Calculated properties

crystal & system & method & remark & result \\
\hline
the reaction Mo(PhEt)2* → Mo(cyclo[C(CHCH3)CHCHCHCHCH])(PhEt)* + H* on Mo(110) precovered with 9.1 NH per nm² & 1.75 nm² cell, PhEt: ethylbenzene & rev-vdW-DF2 & this method missed its lab check on clean surfaces' barriers; the program warned about an electronic state; the layer rearranges into a higher form than its reference, and a lower one may exist & energy barrier for the surface reaction from the adsorbed initial state 0.49 eV \\
reaction Ni(Me-amd)* → Ni* + Me-amd* on Al/Ni-terminated NiAl(110) precovered with 5.3 Al(CH3) per nm² & 0.94 nm² cell, Me-amd: N,N'-dimethylacetamidinate & r2SCAN+rVV10//rev-vdW-DF2 & the same calculation in rev-vdW-DF2 missed its lab check on clean surfaces' barriers; an adsorbed state may be short-lived; the saddle has no imaginary mode on a rigid slab & energy barrier for the surface reaction from the adsorbed initial state 0.52 eV; reverse barrier referenced to the products adsorbed separately 1.10 eV \\
bond cleavage in SiH$_2$Cl$_2$* giving SiH$_2$Cl* + Cl* on Si-terminated C54-TiSi$_2$(111) after preadsorption of 8.8 Br atoms nm⁻² & supercell area of 1.36 nm² & optB88-vdW//rev-vdW-DF2 & the same calculation in rev-vdW-DF2 missed its lab check on clean surfaces' barriers; the surface itself rearranges; the layer rearranges into a lower form than its reference; the layer has a lower arrangement that the search missed; counts from the reactant's rearranged layer; the top may be too high, as its layer is in a higher form than the reactant's; the search may have missed a lower arrangement of the layer; may include a further rebuilding of the surface; the layer is metastable; only an estimate, as no saddle converged & energy barrier for the surface reaction from the adsorbed initial state 2.98 eV \\
reaction Rh(acac)3* → Rh(CH3C(O)CHC(CH2)O)(acac)2* + H* on Rh(111) precovered with 3.8 CO per nm² & 1.57 nm² cell, acac: acetylacetonate & r2SCAN+rVV10//rev-vdW-DF2 & the same calculation in rev-vdW-DF2 missed its lab check on clean surfaces' barriers; the barrier may be too high, as the path starts above the reactants' lowest state; the slab's lower magnetic state isn't used & energy barrier for the surface reaction from the adsorbed initial state 0.40 eV; transition-state energy relative to that on the clean surface, both referenced to the gas phase -0.53 eV \\
CHCC(a) → CH(a) + C2(a) on the nickel (111) surface & - & RPBE//rev-vdW-DF2 & - & energy barrier for the surface reaction from the adsorbed initial state 1.21 eV \\
the reaction SiCl3CH3* → SiCl2CH3* + Cl* on Si-terminated hexagonal MoSi2(10-11) & - & optB88-vdW//rev-vdW-DF2 & the same calculation in rev-vdW-DF2 missed its lab check & energy barrier for the surface reaction from the adsorbed initial state 0.93 eV; saddle-point energy with respect to the gaseous reactant 0.35 eV \\
the reaction C2H5* → CH3CH* + H* on Si-terminated IrSi(011) (axes b < a < c) & - & optB88-vdW//rev-vdW-DF2 & the same calculation in rev-vdW-DF2 missed its lab check & energy barrier for the surface reaction from the adsorbed initial state 1.10 eV \\
reaction Rh(acac)3* → Rh(acac)2* + acac* on Al/Rh-terminated RhAl(110) & acac: acetylacetonate & rev-vdW-DF2 & this method missed its lab check; DFT didn't follow the whole path & energy barrier for the surface reaction from the adsorbed initial state 0.64 eV; saddle-point energy with respect to the gaseous reactant -0.44 eV \\
reaction N2* → 2 N* on Co/Si-terminated CoSi(100) precovered with 15.4 Si per nm² & supercell area of 1.17 nm² & optB88-vdW//rev-vdW-DF2 & the same calculation in rev-vdW-DF2 missed its lab check on clean surfaces' barriers; the surface itself rearranges & energy barrier for the surface reaction from the adsorbed initial state 0.77 eV; reverse barrier referenced to the products adsorbed separately 3.47 eV; saddle-point energy with respect to the gaseous reactant 0.60 eV \\
reaction Ru(Me-amd)* → Ru(CH3NC(CH3)NCH2)* + H* on Ru(0001) & Me-amd: N,N'-dimethylacetamidinate & rev-vdW-DF2 & this method missed its lab check & energy barrier for the surface reaction from the adsorbed initial state 0.26 eV \\
*CH$_3$CH → *CH$_3$C + *H on the Al/Co-terminated CoAl(110) facet & - & r2SCAN+rVV10//rev-vdW-DF2 & the same calculation in rev-vdW-DF2 missed its lab check; the slab's lower magnetic state isn't used & energy barrier for the surface reaction from the adsorbed initial state 0.01 eV \\
the reaction NHN* → N2* + H* on Cu(111) & - & rev-vdW-DF2 & this method missed its lab check; the saddle is mainly another motion than the bond's breaking & energy barrier for the surface reaction from the adsorbed initial state 0.45 eV \\
Br atom transfer from adsorbed SiHBr to the Si-terminated NbSi$_2$(10$\bar{1}$2) surface, leaving SiH* & - & r2SCAN+rVV10//rev-vdW-DF2 & the same calculation in rev-vdW-DF2 missed its lab check; an earlier saddle may be higher & energy barrier for the surface reaction from the adsorbed initial state 0.43 eV \\
the reaction SiClCH2CHCH2* → SiCH2CHCH2* + Cl* on Si-terminated NiSi2(111) & - & rev-vdW-DF2 & this method missed its lab check & energy barrier for the surface reaction from the adsorbed initial state 0.57 eV \\
the reaction Ni(Me-amd)* → Ni* + Me-amd* on Ni-terminated δ-Ni2Si(100) (axes b < a < c) & Me-amd: N,N'-dimethylacetamidinate & r2SCAN+rVV10//rev-vdW-DF2 & the same calculation in rev-vdW-DF2 missed its lab check & energy barrier for the surface reaction from the adsorbed initial state 0.48 eV \\
the reaction SiF(CH3)2* → SiFCH3* + CH3* on Ir(111) & - & optB88-vdW//rev-vdW-DF2 & the same calculation in rev-vdW-DF2 missed its lab check & energy barrier for the surface reaction from the adsorbed initial state 0.40 eV \\
the reaction Zr(MeCp)* → Zr(cyclo[C(CH2)CHCHCHCH])* + H* on Si-terminated ZrSi2(021) (axes c < a < b) & - & rev-vdW-DF2 & this method missed its lab check; the barrier may be too low, as DFT didn't follow the whole path & energy barrier for the surface reaction from the adsorbed initial state 1.21 eV \\
the reaction cyclo[C(CCH)CHCHCHCH]* → cyclo[C(CCH)CCHCHCH]* + H* on Al/Ir-terminated IrAl(110) & - & RPBE//rev-vdW-DF2 & - & energy barrier for the surface reaction from the adsorbed initial state 0.50 eV \\
CHCHO(a) → HCO(a) + CH(a) on the platinum (111) surface & - & optB88-vdW//rev-vdW-DF2 & the same calculation in rev-vdW-DF2 missed its lab check & energy barrier for the surface reaction from the adsorbed initial state 0.93 eV \\
CH$_2$CHCH$_2$* dissociation to CH$_2$CHCH* + H* over Si-precovered, Si-terminated CoSi$_2$(111) (16.1 adatoms/nm²) & supercell area of 1.12 nm² & optB88-vdW//rev-vdW-DF2 & the same calculation in rev-vdW-DF2 missed its lab check on clean surfaces' barriers & energy barrier for the surface reaction from the adsorbed initial state 1.49 eV; reverse barrier referenced to the products adsorbed separately 1.39 eV \\
*Hf(NH$_3$)Cl$_4$ → *Hf(NH$_2$)Cl$_4$ + *H on the Hf/N-terminated HfN(100) facet & - & r2SCAN+rVV10//rev-vdW-DF2 & the same calculation in rev-vdW-DF2 missed its lab check; the program warned about an electronic state; a much lower path may exist & energy barrier for the surface reaction from the adsorbed initial state 1.73 eV \\
reaction Al(Me-amd)(C2H5)* → Al(C2H5)* + Me-amd* on Al-terminated RuAl(100) & Me-amd: N,N'-dimethylacetamidinate & RPBE//rev-vdW-DF2 & - & energy barrier for the surface reaction from the adsorbed initial state 0.46 eV \\
formation of MoF$_3$* and F* from MoF$_4$* on the Mo/N-terminated β-Mo$_2$N(001) slab & - & RPBE//rev-vdW-DF2 & - & energy barrier for the surface reaction from the adsorbed initial state 0.72 eV \\
the reaction SiBr2CH3* → SiBrCH3* + Br* on Si-terminated Mo3Si(110) & - & rev-vdW-DF2 & this method missed its lab check & energy barrier for the surface reaction from the adsorbed initial state 0.21 eV \\
the reaction cyclo[CCCHCHCH]* → CHCHCHCC* on Si-terminated PtSi(011) (axes b < a < c) & - & optB88-vdW//rev-vdW-DF2 & the same calculation in rev-vdW-DF2 missed its lab check & energy barrier for the surface reaction from the adsorbed initial state 2.47 eV \\
the reaction CH2OH* → CH2* + OH* on W(110) & - & rev-vdW-DF2 & this method missed its lab check & energy barrier for the surface reaction from the adsorbed initial state 0.21 eV \\
the reaction CHOH* → HCO* + H* on N/Ti-terminated TiN(100) & - & optB88-vdW//rev-vdW-DF2 & the same calculation in rev-vdW-DF2 missed its lab check & energy barrier for the surface reaction from the adsorbed initial state 0.55 eV \\
the reaction CHNH* → HCN* + H* on N-terminated ε-TaN(10-11) & - & rev-vdW-DF2 & this method missed its lab check & energy barrier for the surface reaction from the adsorbed initial state 1.15 eV \\
*SiH$_2$Cl$_2$ → *SiH$_2$Cl + *Cl on the Ni/Si-terminated NiSi(111) facet & - & optB88-vdW//rev-vdW-DF2 & the same calculation in rev-vdW-DF2 missed its lab check; the saddle is mainly another motion than the bond's breaking; further bonds break past the saddle & energy barrier for the surface reaction from the adsorbed initial state 0.41 eV; saddle-point energy with respect to the gaseous reactant -0.08 eV \\
SiH$_3$N(CH$_3$)$_2$* dissociation into N(CH$_3$)$_2$* + SiH$_3$* on the silicon-terminated (210) surface of TiSi (b < c < a setting) & - & rev-vdW-DF2 & this method missed its lab check & energy barrier for the surface reaction from the adsorbed initial state 0.58 eV; saddle-point energy with respect to the gaseous reactant -1.07 eV \\